r2SCAN+rVV10 run on initially clean Rh(100) after adsorption of 10.5 N atoms per nm², A = 1.15 nm² per surface cell (remark: a rebuilt layer, which a real surface needn't reach; from a provisional projection; its electronic state is in doubt; r2SCAN+rVV10's magnetism here may be an artefact) finished: mean ICOHP of the intact back bonds to Rh before the modification (surface Rh bonded to 2 N of the added atoms) = -1.32 eV, mean ICOHP of the intact back bonds to Rh after the modification (surface Rh bonded to 2 N of the added atoms) = -0.80 eV